Calculated properties

formula & symmetry & system & functional & remark & ω$_{max}$(Γ) [cm-1] \\
\hline
ordered ZnS$_{0.5}$Se$_{0.5}$ & P3m1 & +2% biaxial strain in the (0001) plane & SevenNet-0 (machine-learned potential) & without LO-TO splitting & 256 \\
Au$_{2}$HgSiTe$_{4}$ & I-42m & - & DFT (PBEsol) & without LO-TO splitting & 322 \\
As2Te3 & - & sheet & PET-MAD-S 1.6+D3(BJ) (machine-learned potential) & without LO-TO splitting & 211 \\
GeSiO4 & Cmmm & - & DFT (PBEsol) & without LO-TO splitting & 879 \\